First-principles data

Q: What does r²SCAN+rVV10 give for the reaction La-O + NH3 → La-NH2 + H-O of one molecule with one La-O bond in La2Hf2O7 glass (at one 2.43 Å bond picked for a low transition state, with the attacked La bonded to 5 O, and the leaving O to 1 Hf and 2 La at angles of 118° and 129° to the bond, with the molecule beside it, before it reacts) (remark: a learned potential made the glass; other bonds change too)?
A: The Bader effective charge of the La being attacked is 2.13 e, the Bader charge q(O) of the leaving atom is -1.34 e, the partial charge (Bader) on the molecule's N is -1.38 e and the AIM charge on the hydrogen atom being transferred is 0.49 e.